With r2SCAN meta-GGA, we obtain for Cr replacing In (Cr_{In}) in w-indium nitride a Bader charge of the Cr atom in charge state +3 of 1.88 e, a Bader charge of the Cr atom in charge state +2 of 1.82 e and a Bader charge of the Cr atom in charge state +1 of 1.75 e.

Calculations on initially bare a-Al2O3 with 9.9 HCl adsorbed per nm² (in-plane supercell area: 1.11 nm2) with r²SCAN+rVV10 (remark: a rebuilt layer, which a real surface needn't reach; one patch of a glass that a learned potential made) yield a mean Bader charge on the unmodified surface, lifted O bonded to 1 added H of -1.74 e, a mean Bader charge after the modification, lifted surface O bonded to 1 H of the added atoms of -1.52 e, a mean bond length before surface treatment for the retained back bonds to aluminum of a lifted surface oxygen atom binding 1 added H of 1.869 Å and a ⟨d(O–Al)⟩ after modification (unbroken back bonds, lifted surface O bound to 1 added H) of 1.820 Å.

Calculations on EtI adsorbed on TiN(111), with a full layer of NH in the places of the next N (undissociated, 1.08 molecules/nm²) with vdW-DF2 (remark: not checked against measurements; an idealized termination) yield an adsorption energy E_ads (negative = exothermic) of -0.39 eV.

With LDA on r²SCAN+rVV10 geometries, we obtain for a short-circuited Al(111)/wurtzite Al0.67Sc0.33N(0001)/Al(111) capacitor (8 cation planes thick, ordered alloy with zigzag chains of the rarer cation, fcc Al strained to fit the film, abrupt single-domain model, with 1/3 N removed for each outermost cation at its top interface, polarized away from the top interface) (remark: the same calculation in HSE06 missed its lab check) an n-type Schottky barrier with polarisation pointing away from the interface of 0.49 eV, an n-type SBH (polarization into the interface) of 0.79 eV, a hole SBH at the interface on the tail side of the polarization vector of 2.28 eV and a hole Schottky barrier height with polarization pointing toward the interface of 1.99 eV.